{"formula": "Sr₂Pd₃Sb", "sg": "No. 166", "xc": "DFT-r2SCAN", "R(450 nm) [%]": 48, "R(550 nm) [%]": 54, "R(633 nm) [%]": 53, "R(650 nm) [%]": 52}
{"formula": "PdGeS₃", "sg": "No. 12", "xc": "r2SCAN+rVV10", "elastic constant C44 [GPa]": 21.7, "elastic constant C55 [GPa]": 5.5, "elastic constant C66 [GPa]": 6.4, "elastic constant C15 [GPa]": -0.6, "elastic constant C25 [GPa]": -0.4, "elastic constant C35 [GPa]": 1.3}